{"formula": "Cr2Fe4AlGa", "sg": "P-4m2", "xc": "optPBE-vdW", "remark": "doubtful", "density of states within about 0.4 eV of the Fermi level [states/eV per atom]": 0.921, "spin polarisation near the Fermi level [%]": -15.03, "largest spin moment on one atom [μB]": 2.372}
{"formula": "intermetallic Mg2Rh3In", "sg": "Cmmm", "case": "neutral indium vacancy, 54-atom supercell", "xc": "r2SCAN+rVV10", "density of states within about 0.4 eV of the Fermi level [states/eV per atom]": 0.568}
{"formula": "ordered Sn0.5Si1.5GeC", "sg": "Fmm2", "case": "neutral silicon vacancy (site 1 of 2), 32-atom supercell", "xc": "rev-vdW-DF2", "remark": "doubtful: the cells may differ in a second way, such as a distortion that only some of them made, so their differences needn't come from the stated change", "density of states within about 0.4 eV of the Fermi level [states/eV per atom]": 0.229}
{"formula": "intermetallic Ti3Ta2NbRu6", "sg": "P-3m1", "case": "tungsten-for-tantalum substitution, site fraction 1/8", "xc": "r2SCAN+rVV10+SOC", "density of states within about 0.4 eV of the Fermi level [states/eV per atom]": 0.989}